DFT results

Hg3Zn4Te7 (#8), Cd(Zn) (site 4 of 4), sublattice concentration 1/12 by r2SCAN -> energy of substitution -0.06 eV
VMo3Ga2C2 (#156), v(C)[0] (next to 6 Mo), 32-atom supercell by HSE12s -> density of states within about 0.4 eV of the Fermi energy 0.408 states/eV per atom